## trigonal Pd2In2Sn (P-3m1, No. 164)
DFT (r2SCAN) results
resistivity from phonons at 300 K (in the basal plane): 10.13 μΩ cm
resistivity from phonons at 300 K (along c): 23.94 μΩ cm
electron-phonon coupling constant λ: 0.282
electrons' mean free path at 300 K: 14.89 nm

## tetragonal LaRu2GeP (I4mm, No. 107), with the lattice vectors of SrRu2GeP
DFT (PBEsol) results
resistivity from phonons at 300 K (in the basal plane): 48.24 μΩ cm
resistivity from phonons at 300 K (along c): 15.33 μΩ cm
electron-phonon coupling constant λ: 0.406
electrons' mean free path at 300 K: 6.241 nm

## hexagonal Ta2Hf2MoP5 (P-6m2, No. 187), with the lattice vectors of Ta2Nb2MoP5
DFT (r2SCAN) results
resistivity from phonons at 300 K (in the basal plane): 59.69 μΩ cm
resistivity from phonons at 300 K (along c): 378.1 μΩ cm
electron-phonon coupling constant λ: 0.593
electrons' mean free path at 300 K: 2.687 nm

## tetragonal V3W (P4/mmm, No. 123)
DFT (PBEsol) results
resistivity from phonons at 300 K (in the basal plane): 14.76 μΩ cm
resistivity from phonons at 300 K (along c): 14.20 μΩ cm
electron-phonon coupling constant λ: 0.805
electrons' mean free path at 300 K: 3.483 nm